First-principles data

| formula | system | method | remark | result |
|---|---|---|---|---|
| surface reaction HCOO_ads → HCO_ads + O_ads on single-crystal Ru(10-11) | - | RPBE//rev-vdW-DF2 | not checked against measurements | reaction energy (each species adsorbed separately) -0.29 eV |
| MoO2Br2* + H* → MoO2Br* + HBr* step on the (111) surface of Mo | - | optB88-vdW//rev-vdW-DF2 | this method puts whole depositions too far uphill | reaction energy (each species adsorbed separately) 1.87 eV |
| bare α-quartz SiO2(0001), closed by siloxane bridges | reaction HfCl4 → HfCl3* + Cl* (dissociative adsorption), surface supercell of 1.44 nm² | r²SCAN+rVV10 | not checked against measurements; may be largely strain | reaction energy (from the separated reactants to the product) 3.08 eV |